{"compound": "reaction SiHCl3* → SiHCl2* + Cl* on Ni/Si-terminated NiSi(111) precovered with 6.9 Cl per nm²", "system": "A = 1.16 nm²", "method": "harmonic transition-state theory on RPBE//rev-vdW-DF2", "remark": "the layer rearranges into a higher form than its reference, and a lower one may exist", "log10 of the backward rate constant in s⁻¹ (300 °C, per site at unit coverages)": -0.3, "log10 of the reaction probability per collision from the gas (300 °C, if the layer doesn't block it)": -31.6}
{"compound": "bare Al(111) slab", "system": "N atom (bonded to 2 C, and to Al of the surface; one of 2 alike) of intact adsorbed Sn(NMe2)4, surface coverage 0.91 nm⁻²", "method": "PBEsol ΔSCF on r²SCAN+rVV10 geometries", "remark": "its lab check passed, but had no case like this; partly dissociated, with a bond stretched by over 18%; at best metastable, as a reacted form is lower", "core-level N 1s binding energy (from the Fermi level, calibrated to one measured line) [eV]": 398.16}